* one Sc atom on free-standing monolayer h-BN with a 21.8° tilt boundary of pentagons and heptagons, with N-N bonds, where it lands from below: r2SCAN+rVV10 QTAIM charge of Sc 0.69 e, Hirshfeld magnetic moment of Sc 0.98 Bohr magnetons, net spin moment 1 Bohr magnetons, minimum Sc–N separation 2.34 Å, minimum Sc–B separation 2.38 Å
* m-ZrO2, scandium on the zirconium site complexed with tantalum on the zirconium site, charge 0, atom: Sc with 7 O at 2.06 to 2.39 Å, part of the defect: DFT-r2SCAN ground-state q_Bader(Sc) 2.12 e
* TiC (Fm-3m, #225), vacancy-mediated scandium diffusion, Ti-site substitutional–vacancy pair, vacancy also on the Ti site: DFT-r2SCAN Bader charge on Sc at the saddle point 1.70 e, transition-state scandium magnetic moment 0 Bohr magnetons, saddle-point relaxation volume 10.2 Å3, closest Sc-C contact in the saddle-point configuration 2.21 Å
* W (Im-3m, #229), substitutional scandium dopant: DFT-r2SCAN q_Bader(Sc) 1.40 e, atomic magnetic moment of scandium 0 Bohr magnetons, trace of the relaxation volume tensor 2.9 Å3, nearest Sc–W separation 2.79 Å
* Ta2C (P-3m1), Sc on Ta's site: DFT-r2SCAN q_Bader(Sc) 1.54 e, atomic magnetic moment of scandium 0 Bohr magnetons, trace of the relaxation volume tensor 2.4 Å3, nearest Sc–C separation 2.26 Å
* cubic Sc2O3 (Ia-3), F on O's site next to a vacancy of O, charge -3: DFT-r2SCAN (remark: leaves out electrons in basins with no nucleus) atoms-in-molecules (AIM) charge of one scandium atom 1.4 Å from the defect's center 1.36 e, atoms-in-molecules (AIM) charge of one oxygen atom 2.0 Å from the defect's center -1.42 e, atoms-in-molecules (AIM) charge of one scandium atom 2.8 Å from the defect's center 2.06 e, q_Bader(Sc) for one atom at 2.9 Å from the defect center (3rd highest in value of 3 site types there) 1.72 e, Bader charge of one Sc atom 2.9 Å from the defect center (2nd highest of 3 distinct values at that distance) 1.85 e, Bader atomic charge of a single scandium atom located 2.9 Å from the centre of the defect, ranked highest by value of 3 types at that distance 2.06 e
* one Sc atom on free-standing monolayer 1T-HfSe2 with one Se vacancy in the upper face, where it lands from below: r2SCAN+rVV10 QTAIM charge of Sc 1.44 e, minimum Sc–Se separation 2.50 Å, minimum Sc–Hf separation 3.23 Å
* interstitial Sc in amorphous Si2N2O, q = +2, average of the lowest-energy sites of the cells: DFT-r2SCAN (remark: a learned potential made the glass; charge or spin leaves the guest in some cells; the guest binds to a flaw of the glass in some cells) QTAIM charge of Sc 2.06 e, net spin moment 1 Bohr magnetons